Crystal	Space group	System	Theory	Result
TaNb5Ru6(001) surface	Immm	12.6 Å film	MACE-MPA-0 (machine-learned potential)	surface energy 2.24 J/m²
gamma-TiAl	P4/mmm	neutral titanium-on-aluminum antisite (Ti_{Al}), 32-atom cell, Al-rich	PBEsol	defect formation energy 1.77 eV